DFT results

Within optB88-vdW, a sheet of HfZrS2Se2 (Pm) (2 layers) (remark: doubtful) is found to have an E_vac − E_CBM of 5.4 eV.
Within r2SCAN+rVV10, a neutral barium antisite on the zirconium site (site 2 of 3) in Ba2Zr6O13 (C2/m) (42-atom cell) is found to have a N(E) within ~0.4 eV of EF of 0.136 states/eV per atom.
A neutral missing gold atom in Ba3Pd4Au4 (I-42m) (33-atom cell, from the pure elements) was studied in r2SCAN+SOC (remark: doubtful: it includes the strain energy of another functional's geometry), where its E_f equals 1.3 eV.
Within GGA-PBEsol, Al4Te3SSe2 (Cm) is found to have a directionally averaged hole effective mass (harmonic mean) of 0.307 m₀, an ω_max(Γ) of the simulation cell of 447.3 cm^-1 and an Al2S2Se–Al2Te2Se mixing energy (I41md endmembers as reference) of 7.328 meV per atom.
Within DFT-LDA, a (001) film of Ir2Ni (about 12 Å thick ({110} on the underlying cubic axes)) is found to have a N(E) within ~0.2 eV of EF of 1.522 states/eV per atom.
Within HSE, tin incorporated on the calcium sublattice in CaMnF6 (R-3) (1 in 4) (remark: doubtful: it includes the strain energy of another functional's geometry) is found to have an energy of substitution of 3.4 eV.
Vanadium incorporated on the titanium sublattice in ZrTi2Mo (P4/mmm) (1 in 16) was studied in PET-OMat-S (machine-learned potential), where its energy of substitution equals 0.2 eV.
A (100) slab of Nb2W3Mo6 (C2/m) (14.2 Å film) was studied in PET-OMAD-S (machine-learned potential), where its surface energy σ equals 3.2 J/m^2.
A neutral missing fluorine atom (site 1 of 3) in Mg2AgF5 (Cmcm) (48-atom cell, from the pure elements) was studied in r²SCAN, where its E_f equals 5.7 eV.
Within MACE-MPA-0+D3(BJ) (machine-learned potential), Ga5P2As2Sb (C2) (remark: without LO-TO splitting) is found to have an ω_max(Γ) of 357 cm^-1.
Within r2SCAN+D3(BJ), a (001) slab of NbWMo2C2 (P2_1) (12.1 Å film) is found to have a WF of 3.9 eV.
Within HSE, a neutral In interstitial in In3P2As (Pm) (24-atom cell, from the pure elements) (remark: doubtful: it includes the strain energy of another functional's geometry) is found to have an E_f of 4.0 eV.
W substituting for Zr in ZrPdAg (P4/nmm) (1 in 8) was studied in DFT-LDA, where its N(E) within ~0.4 eV of EF equals 0.510 states/eV per atom.
VMoS2TeSe (Pm) was studied in r2SCAN+D3(BJ), where its N(E) within ~0.4 eV of EF equals 0.222 states/eV per atom, its spin polarisation in the vicinity of the Fermi level equals -34.45 % and its maximum spin magnetic moment on a single atom equals 1.012 Bohr magnetons.
Within r²SCAN, manganese incorporated on the tantalum sublattice (8-fold site) in Ta3Ru4Al (R-3m) (1 in 12) is found to have a N(E) within ~0.4 eV of EF of 0.615 states/eV per atom and a maximum spin magnetic moment on a single atom of 4.067 Bohr magnetons.
Copper incorporated on the palladium sublattice in BaPdAg2In4 (R-3m) (1 in 4) was studied in GGA-PBEsol, where its energy of substitution equals 1.2 eV.